First-principles data

Q: What does r²SCAN+D3(BJ)+SOC give for a neutral Ga antisite on the vanadium site in trigonal vanadium molybdenum gallium carbide VMo$_{3}$Ga$_{2}$C$_{2}$ (space group #156) (calculated in a cell of 32 atoms)?
A: The density of states within about 0.4 eV of the Fermi level is 0.529 states/eV per atom.

Q: What does r²SCAN+rVV10 give for substitutional Fe on the Co site (8-fold site) in tetragonal intermetallic MnCo$_{3}$Ga$_{4}$ (space group #123) (1-in-12 replacement) (remark: doubtful: the cells may be in different spin or electronic states, so their differences needn't come from the stated change)?
A: The substitution energy is 0.11 eV.

Q: What does DFT (PBEsol) give for a neutral Ga vacancy (site 2 of 3) in Ba2Zn3Ga4Sn (space group P-4m2) (30-atom cell, from the pure elements)?
A: The defect formation energy is 1.10 eV.

Q: What does r2SCAN meta-GGA give for CdHg4Zn3S8 (space group P3m1)?
A: The lattice constant a is 4.019 Å and the lattice constant c is 26.79 Å.

Q: What does DFT (PBEsol) give for the (010) face of monoclinic cadmium zinc oxide Cd$_{5}$ZnO$_{6}$ (space group #12) (4.9 Å thick film) (remark: doubtful)?
A: The work function is 4.68 eV.

Q: What does DFT (PBEsol) give for the (010) face of orthorhombic intermetallic Ru$_{5}$Pt$_{2}$ (space group #71) (7.6 Å thick film)?
A: The calculated band gap is 0.00 eV.

Task: estimate the DFT (PBEsol) result for the (100) face of orthorhombic cesium gallium hydride CsGaH$_{4}$ (space group #62) (9.9 Å thick film) (remark: doubtful: the cells may differ in a second way, such as a distortion that only some of them made, so their differences needn't come from the stated change).
Answer: calculated smallest direct gap 4.621 eV

Task: estimate the HSE12 result for the (100) face of tetragonal lead telluride PbTe$_{3}$ (space group #129) (13.4 Å thick film) (remark: doubtful).
Answer: work function 4.63 eV

Q: What does HLE17 give for a film, in (001) orientation, of magnesium zinc oxide Mg$_{2}$ZnO$_{3}$ (t$_{film}$ ≈ 13 Å, surface ∥ parent {100}_cubic)?
A: The electron affinity is 3.69 eV.

Q: What does r2SCAN meta-GGA give for orthorhombic niobium molybdenum rhenium telluride NbMo$_{2}$ReTe$_{8}$ (space group #25)?
A: The calculated widest gap near the Fermi level is 0.653 eV and the calculated gap between filled and empty levels is 0.653 eV.

Q: What does r2SCAN meta-GGA give for the (311) face of fluorite-type PtSn$_{2}$ (9.7 Å thick film)?
A: The mean distance to the nearest neighbour is 2.708 Å, the distance between the film's outermost nuclei is 8.614 Å and the shortest distance between two atoms is 2.620 Å.

Q: What does HSE06+D3(BJ) give for a neutral Ti interstitial in trigonal TiPt$_{4}$S$_{4}$Se$_{6}$ (space group #156) (calculated in a cell of 45 atoms)?
A: The density of states within about 0.4 eV of the Fermi level is 0.193 states/eV per atom.

Q: What does optB88-vdW give for the (010) face of monoclinic barium copper bismuth sulfide Ba$_{2}$Cu$_{2}$BiS$_{5}$ (space group #12) (8.1 Å thick film)?
A: The work function is 4.69 eV.

Q: What does HSE12s give for the (0001) surface of hexagonal YH3O3 (space group P63/m) (7.0 Å film)?
A: The ionization energy is 6.88 eV.

Task: estimate the r²SCAN+SOC result for substitutional In on the Sn site in trigonal intermetallic LaIrSn (space group #157) (1-in-9 replacement).
Answer: density of states within about 0.4 eV of the Fermi level 0.570 states/eV per atom

Task: estimate the MACE-MPA-0 (machine-learned potential) result for monoclinic calcium tantalum niobium oxide CaTa$_{2}$NbO$_{8}$ (space group #8).
Answer: bulk modulus 129 GPa